LaIrAl2 (R3m), (11-20) surface, 4.4 Å film; HSE06; calculated band gap: 0.00 eV
(110)-oriented CrPdO₄ surface (I4₁md), thickness t = 4.5 Å; r2SCAN; average nearest-neighbor distance: 1.731 angstrom; z_max − z_min of the slab's atomic positions: 4.247 angstrom; shortest interatomic contact: 1.655 angstrom
PtSi₂ (Pnnm), point defect Al_{Si}, 1 in every 16 substituted; r2SCAN+SOC; DOS within ~0.4 eV of EF: 0.320 states/eV per atom
(110)-oriented RuTaHf₂ surface (P4/mmm), thickness t = 6.8 Å; r2SCAN; WF: 4.25 eV
CdHg₃S₂Te₂ (Cm); TM; DOS within ~0.4 eV of EF: 0.087 states/eV per atom
(010)-oriented CaBaSi surface (Pnma), thickness t = 7.5 Å; PBEsol; γ_surf: 0.75 J/m2
SnSiS₂Se₂ (P1); MACE-MPA-0+D3(BJ) (machine-learned potential); volume per atom: 22.0 Å³ per atom
PtVSe₃Te (Pm), 2D form, thickness 1 layer; HSE06+D3(BJ) (remark: doubtful); calculated band gap: 0.39 eV
(110)-oriented GaTi₂Ge₃ surface (Amm2), thickness t = 7.7 Å; LDA; WF: 4.52 eV
GaZnNi₄Hf₂ (P3̄m1); r2SCAN; a-axis lattice constant: 4.043 angstrom; lattice constant c: 7.954 angstrom; density ρ: 10.72 g/cc; average nearest-neighbor distance: 2.490 angstrom; shortest interatomic contact: 2.432 angstrom
(100)-oriented InCu₂Sc₂ surface (P4/mbm), thickness t = 10.7 Å; r2SCAN+D3(BJ)+SOC; γ_surf: 1.91 J/m2
Mn₃Zr₃Ge₂Si (P6̄2m); LDA; calculated band gap: 0.00 eV